Simulation summary

We ran r2SCAN+rVV10 on Cr(110) on monazite-type LaPO<sub>4</sub>(010) and found that its interfacial spacing d is 1.59 Å. We ran r2SCAN+rVV10 on Rh(001) on thortveitite-type Sc<sub>2</sub>Si<sub>2</sub>O<sub>7</sub>(111) and found that its interfacial spacing d is 1.69 Å. We ran r2SCAN+rVV10 on RuAl(110) on Sr-ended SrZrO3(010) (orthorhombic perovskite structure) and found that its interfacial spacing d is 2.40 Å. We ran r2SCAN+rVV10 on Mo(110) on CaWO4(001) (scheelite structure) and found that its interfacial spacing d is 1.69 Å. When Fe(110) on scheelite-type CaWO<sub>4</sub>(001) is calculated with r2SCAN+rVV10, the interfacial spacing d is 1.63 Å. We ran r2SCAN+rVV10 on Ta(110) on spinel-type MgAl<sub>2</sub>O<sub>4</sub>(001) and found that its interfacial spacing d is 2.41 Å. We ran r2SCAN+rVV10 on Ce(001) on rock salt-type LiF(110) and found that its interfacial spacing d is 2.52 Å. We ran r2SCAN+rVV10 on Tl(0001) on ScPO4(100) (zircon structure) and found that its interfacial spacing d is 2.41 Å. When Cd(0001) on orthorhombic perovskite-type LaScO<sub>3</sub>(100) is calculated with r2SCAN+rVV10, the interfacial spacing d is 2.54 Å. When Zr(0001) on rock salt-type LiF(110) is calculated with r2SCAN+rVV10, the interfacial spacing d is 2.48 Å. When Re(0001) on TaN(110) (rock salt structure) is calculated with r2SCAN+rVV10, the interfacial spacing d is 2.04 Å. When Ir(001) on M′-fergusonite-type YTaO<sub>4</sub>(010) is calculated with r2SCAN+rVV10, the interfacial spacing d is 1.99 Å. When La(001) on β-YF3-type YF<sub>3</sub>(010) is calculated with r2SCAN+rVV10, the interfacial spacing d is 1.95 Å. When Ni(001) on SiO<sub>2</sub>(110) (rutile type) is calculated with r2SCAN+rVV10, the interfacial spacing d is 1.80 Å. We ran r2SCAN+rVV10 on Rh(001) on CaO(001) (rock salt structure) and found that its interfacial spacing d is 2.46 Å. When Nb(110) on KTaO3(110) (cubic perovskite structure) is calculated with r2SCAN+rVV10, the interfacial spacing d is 1.37 Å. We ran r2SCAN+rVV10 on Rh(111) on orthorhombic perovskite-type YAlO<sub>3</sub>(001) and found that its interfacial spacing d is 1.95 Å. When Ta(110) on SrHfO3(001) (orthorhombic perovskite structure) is calculated with r2SCAN+rVV10, the interfacial spacing d is 1.75 Å. When TiN(001) on KTaO3(110) (cubic perovskite structure) is calculated with r2SCAN+rVV10, the interfacial spacing d is 2.11 Å. When Cr(110) on X1 oxyorthosilicate-type La<sub>2</sub>SiO<sub>5</sub>(−101) is calculated with r2SCAN+rVV10, the interfacial spacing d is 1.47 Å. We ran r2SCAN+rVV10 on Os(0001) on HfO<sub>2</sub>(101) (tetragonal zirconia type) and found that its interfacial spacing d is 2.07 Å. We ran r2SCAN+rVV10 on TiAl(101) on Ca-terminated orthorhombic perovskite-type CaZrO<sub>3</sub>(010) and found that its interfacial spacing d is 2.27 Å. We ran r2SCAN+rVV10 on Ta(110) on fluorite-type CaF<sub>2</sub>(110) and found that its interfacial spacing d is 2.39 Å. We ran r2SCAN+rVV10 on Cu(001) on delafossite-type CuAlO<sub>2</sub>(01−12) and found that its interfacial spacing d is 1.70 Å.